Calculated properties

Within SevenNet-0 (machine-learned potential), substitutional silicon on the germanium site in ZnCu2GeS2Te2 in #42 (1 in 4) is found to have an energy of substitution of -0.33 eV.
Substitutional hydrogen on the oxygen site in NaCl-type BaO (1 in 16) was studied in DFT-PBEsol (remark: doubtful), where its energy of substitution equals 4.41 eV.
Substitutional niobium on the tantalum site (site 3 of 3) in WTa3O6 in #146 (1 in 12) was studied in SCAN+rVV10 (remark: doubtful: it includes the strain energy of another functional's geometry), where its energy of substitution equals -1.16 eV.
Within DFT (LDA), substitutional cadmium on the gallium site (5-fold site) in Ga6Pu in #125 (1 in 24) (remark: not the ground state; doubtful: it includes the strain energy of another functional's geometry) is found to have an energy of substitution of 0.81 eV.
In substituting for Ag in RhCo3PtAg in Cm (1 in 6) was studied in DFT-r2SCAN, where its energy of substitution equals -0.79 eV.
Substitutional arsenic on the selenium site (site 2 of 4) in WTaSe2Te2 in #156 (1 in 12) was studied in TM (remark: doubtful: it includes the strain energy of another functional's geometry), where its energy of substitution equals 1.68 eV.
Substitutional indium on the vanadium site in CV2 in #164 (1 in 18) was studied in DFT-r2SCAN, where its energy of substitution equals 3.30 eV.
Substitutional phosphorus on the sulfur site (site 1 of 3) in Pt2HfS3Se3 in #156 (1 in 12) was studied in r2SCAN+D3(BJ), where its energy of substitution equals 0.67 eV.
Within DFT-r2SCAN, Sn substituting for Zr in Zr2Ti2VN5 in R-3m (1 in 8) (remark: doubtful: the cells may differ in a second way, such as a distortion that only some of them made, so their differences needn't come from the stated change) is found to have an energy of substitution of 6.47 eV.
Within rev-vdW-DF2, Al substituting for Co in WCo in P63/mmc (1 in 18) (remark: doubtful: it includes the strain energy of another functional's geometry) is found to have an energy of substitution of -0.10 eV.
Within MACE-MPA-0 (machine-learned potential), substitutional bismuth on the selenium site (site 4 of 4) in Cd2MgSSe2 in #8 (1 in 12) is found to have an energy of substitution of 2.60 eV.
Within MACE-MPA-0 (machine-learned potential), substitutional selenium on the phosphorus site in Mo5B2P in #69 (1 in 4) is found to have an energy of substitution of 2.35 eV.
Na substituting for Ga in rock-salt GaN in Fm-3m (1 in 27) was studied in DFT-r2SCAN, where its energy of substitution equals 2.25 eV.
Within PET-MAD-S 1.6 (machine-learned potential), W substituting for Zr in Zr2Al3 in Fdd2 (1 in 12) is found to have an energy of substitution of 1.72 eV.
Within DFT-HSE06, substitutional aluminum on the boron site in Pt6Sr2BSb in #166 (1 in 4) is found to have an energy of substitution of 0.74 eV.
Substitutional vanadium on the tungsten site in WZr3N6 in #36 (1 in 4) was studied in DFT-HSE06 (remark: doubtful: it includes the strain energy of another functional's geometry), where its energy of substitution equals 0.30 eV.
Within r2SCAN+D3(BJ)-ATM, S substituting for O (4-fold site) in CaGeO3 perovskite in Pnma (1 in 24) is found to have an energy of substitution of 4.78 eV.
Substitutional nickel on the gold site in AuLa2 in #62 (1 in 8) was studied in DFT-PBEsol, where its energy of substitution equals 1.07 eV.
Substitutional carbon on the boron site in YB6 in #221 (1 in 24) was studied in DFT-PBEsol, where its energy of substitution equals 1.21 eV.
Within DFT-r2SCAN, Na substituting for Ca in CaNiO3 in R-3c (1 in 8) is found to have an energy of substitution of 5.19 eV.
Substitutional chromium on the aluminum site (next to 8 Al and 4 Ti) in HfGa2-type Al2Ti (1 in 16) was studied in r2SCAN+rVV10, where its energy of substitution equals 1.32 eV.
Substitutional carbon on the selenium site (site 1 of 4) in 4Hc-TaSe2 (1 in 24) was studied in rev-vdW-DF2 (remark: doubtful: it includes the strain energy of another functional's geometry), where its energy of substitution equals 2.65 eV.
Cd substituting for Ag (site 2 of 2) in MgAg2SnSe4 in I-4 (1 in 8) was studied in DFT-HSE06 (remark: doubtful: it includes the strain energy of another functional's geometry), where its energy of substitution equals 0.13 eV.
Substitutional niobium on the tantalum site in TaSi3C4 in #38 (1 in 4) was studied in DFT-PBEsol, where its energy of substitution equals 0.13 eV.